{"formula": "WF₆ on Ta-ended bare θ-TaN(0001)", "case": "coverage 1.12 per nm², reacted: split into WF4 (on Ta) and 2 × F (on Ta), 2 W-F bonds opened", "xc": "rev-vdW-DF2", "remark": "the same calculation in r2SCAN+rVV10 missed its lab check; the surface is metastable, as it has a lower form; other products may be lower", "reactive adsorption energy relative to the gas-phase molecule (negative = exothermic) [eV]": -5.87}
{"formula": "HCl on α-cristobalite SiO₂ (101) with 4.9 NH₂ per square nanometre", "case": "coverage 0.61 per nm², reacted: split into Cl (unbound) and H (on N), 1 Cl-H bond opened", "xc": "rev-vdW-DF2//r2SCAN+rVV10", "remark": "not checked against measurements; the surface is metastable, as it has a lower form; other products may be lower", "reactive adsorption energy relative to the gas-phase molecule (negative = exothermic) [eV]": -0.69}
{"formula": "butanal adsorbed on Si0.5Ge0.5(100)-(2×1), with one H on each dimer atom", "case": "coverage 0.82 per nm², reacted: C4H9O (with H from the surface, on Si)", "xc": "ωB97M-V//r2SCAN+rVV10", "remark": "not checked against measurements; one random arrangement of the alloy; other products may be lower", "reactive adsorption energy relative to the gas-phase molecule (negative = exothermic) [eV]": -2.03}
{"formula": "Si(OEt)4 adsorbed on Ir(111), with a quarter layer of O in fcc hollows (2×2)", "case": "coverage 0.98 per nm², reacted: split into SiC6H15O3 (on Ir and O) and C2H5O (on Ir), 1 Si-O bond opened", "xc": "rev-vdW-DF2", "remark": "not checked against measurements; other products may be lower", "reactive adsorption energy relative to the gas-phase molecule (negative = exothermic) [eV]": -1.29}
{"formula": "NH3 adsorbed on zinc-blende ZnS(110), with one H2S for each top Zn, a third of them split into SH and H", "case": "coverage 0.82 per nm², reacted: NH4 (with H from the surface, unbound)", "xc": "ωB97M-V//r2SCAN+rVV10", "remark": "not checked against measurements; the surface is metastable, as it has a lower form; other products may be lower", "reactive adsorption energy relative to the gas-phase molecule (negative = exothermic) [eV]": -0.78}
{"formula": "SiMeCl3 adsorbed on bare Co(0001)", "case": "coverage 1.19 per nm², reacted: split into SiCH3Cl (on Co) and 2 × Cl (on Co), 2 Si-Cl bonds opened", "xc": "r2SCAN+rVV10", "remark": "this method missed its lab check; other products may be lower", "reactive adsorption energy relative to the gas-phase molecule (negative = exothermic) [eV]": -2.47}
{"formula": "SiMe3(OH) adsorbed on hydroxylated monoclinic ZrO2(-111), with 4.5 bridging OH per nm²", "case": "coverage 0.75 per nm², reacted: split into SiC3H9O (on Zr) and H (on O), 1 O-H bond opened", "xc": "r2SCAN+rVV10", "remark": "not checked against measurements; other products may be lower", "reactive adsorption energy relative to the gas-phase molecule (negative = exothermic) [eV]": -1.70}
{"formula": "SiCl4 adsorbed on fluorinated rutile SnO2(110), with 4.7 terminal F and 4.7 bridging F per nm²", "case": "coverage 0.78 per nm², reacted: split into SiFCl3 (with F from the surface, unbound) and Cl (on Sn), 1 Si-Cl bond opened", "xc": "HSE06-D3//r2SCAN+rVV10", "remark": "not checked against measurements; depends on the slab's thickness; other products may be lower", "reactive adsorption energy relative to the gas-phase molecule (negative = exothermic) [eV]": -1.30}